Computed values

AlNiCl6 (C2/m, #12) by r²SCAN+rVV10 => shortest Ni nearest-neighbour distance 2.209 Å, longest Ni–neighbour distance in the first coordination sphere 2.350 Å
wolframite nickel tungsten oxide by DFT (r2SCAN) => shortest Ni nearest-neighbour distance 2.033 Å, longest Ni–neighbour distance in the first coordination sphere 2.064 Å
Ni3Ir8 (C2/m, #12) by DFT (r2SCAN) => shortest Ni nearest-neighbour distance 2.634 Å, longest Ni–neighbour distance in the first coordination sphere 2.694 Å
Cu3Ni2Ru (Pm, #6) by DFT (r2SCAN) => shortest Ni nearest-neighbour distance 2.473 Å, longest Ni–neighbour distance in the first coordination sphere 2.579 Å
Ni8Co2Ir (C2/m, #12) by DFT-PBEsol => shortest Ni nearest-neighbour distance 2.412 Å, longest Ni–neighbour distance in the first coordination sphere 2.551 Å
Zr2TiPd2Ni2As4 (Pm) by DFT (r2SCAN) => shortest Ni nearest-neighbour distance 2.363 Å, longest Ni–neighbour distance in the first coordination sphere 2.856 Å
NiZr2GeSi (C2/m, #12) by DFT (r2SCAN) => shortest Ni nearest-neighbour distance 2.269 Å, longest Ni–neighbour distance in the first coordination sphere 2.431 Å
NiSe2 (C2/m) by DFT (r2SCAN) => shortest Ni nearest-neighbour distance 2.388 Å, longest Ni–neighbour distance in the first coordination sphere 2.510 Å